formula; case; theory; remark; result
amorphous Si₃N₄ with 4.3×10¹⁴ cm⁻² NH₂ and 4.3×10¹⁴ cm⁻² NH; "HfCl4 adsorbed on a full inhibitor layer of trichloro(propyl)silane (bound by Si(nPr)Cl3 + H* → SiC3H7Cl2* + HCl; 2.6 per nm²), less one molecule per cell,, A = 1.16 nm² per cell"; transition-state theory on HSE06-D3(BJ)//r2SCAN+rVV10; "not checked against measurements; one patch of a glass that a learned potential made; the slab has a lower form; with estimated vibrations"; "log10 of the rate constant of molecular desorption in s⁻¹ (150 °C) 11.0; log10 of the rate constant of molecular desorption in s⁻¹ (250 °C) 12.5"
clean Ru(0001) surface; "(cyclopentadienyl)tris(dimethylamido)hafnium adsorbed on a full inhibitor layer of 3-hexyne (bound by hexyne → C6H9* + ½ H2; 3.2 per nm²), A = 1.57 nm² per cell"; transition-state theory on rev-vdW-DF2//r2SCAN+rVV10; "not checked against measurements; with estimated vibrations"; log10 of the rate constant of molecular desorption in s⁻¹ (150 °C) 11.8
Si(100) (2×1) reconstructed surface with every dimer atom capped by one H; tricarbonyl(2,3-dimethylbutadiene)ruthenium adsorbed, A = 1.18 nm² per cell; transition-state theory on HSE06-D3(BJ)//r2SCAN+rVV10; not checked against measurements; "log10 of the rate constant of molecular desorption in s⁻¹ (150 °C) 11.1; log10 of the rate constant of molecular desorption in s⁻¹ (250 °C) 12.4"
amorphous SiO2 with 4.1 OH per nm²; "(cyclopentadienyl)tris(dimethylamido)hafnium adsorbed on a full inhibitor layer of methanesulfonic acid (bound by MeSO3H + OH* → CH3SO3* + H2O; 3.4 per nm²), 1.45 nm² cell"; transition-state theory on ωB97M-V//r2SCAN+rVV10; "not checked against measurements; one patch of a glass that a learned potential made; the slab has a lower form; with estimated vibrations"; "log10 of the rate constant of molecular desorption in s⁻¹ (150 °C) 10.4; log10 of the rate constant of molecular desorption in s⁻¹ (250 °C) 12.0"
amorphous Al₂O₃ surface bearing 7.2 OH groups per nm²; "tetrakis(dimethylamido)molybdenum adsorbed on a full inhibitor layer of aniline (bound by aniline + OH* → C6H6N* + H2O; 4.5 per nm²), less one molecule per cell,, A = 1.11 nm² per cell"; transition-state theory on optB88-vdW//r2SCAN+rVV10; "not checked against measurements; one patch of a glass that a learned potential made; the slab has a lower form; with estimated vibrations"; "log10 of the rate constant of molecular desorption in s⁻¹ (150 °C) 8.8; log10 of the rate constant of molecular desorption in s⁻¹ (250 °C) 10.7; log10 of the rate constant of molecular desorption in s⁻¹ (350 °C) 12.0"
bare W(110); "H2 adsorbed on a full inhibitor layer of acetylacetone (enol) (bound by Hacac → C5H7O2* + ½ H2; 2.7 per nm²), 1.48 nm² cell"; transition-state theory on optB88-vdW//r2SCAN+rVV10; r2SCAN+rVV10 missed its lab check on layers' densities and losses; "log10 of the rate constant of molecular desorption in s⁻¹ (150 °C) 12.6; log10 of the rate constant of molecular desorption in s⁻¹ (250 °C) 12.5; log10 of the rate constant of molecular desorption in s⁻¹ (350 °C) 12.5; log10 of the rate constant of molecular desorption in s⁻¹ (450 °C) 12.4"
bare Cu(111); "tetrakis(dimethylamido)hafnium adsorbed on a full inhibitor layer of benzenethiol (bound by PhSH → C6H5S* + ½ H2; 5.4 per nm²), 1.48 nm² cell"; transition-state theory on r2SCAN+rVV10; "not checked against measurements; with estimated vibrations"; log10 of the rate constant of molecular desorption in s⁻¹ (150 °C) 12.6
pristine (100) surface of TiN; "tetrakis(dimethylamido)molybdenum adsorbed on a full inhibitor layer of aniline (bound by aniline → C6H6N* + ½ H2; 4.5 per nm²), A = 1.78 nm² per cell"; transition-state theory on rev-vdW-DF2//r2SCAN+rVV10; "not checked against measurements; its electronic state is in doubt; with estimated vibrations"; log10 of the rate constant of molecular desorption in s⁻¹ (150 °C) 12.6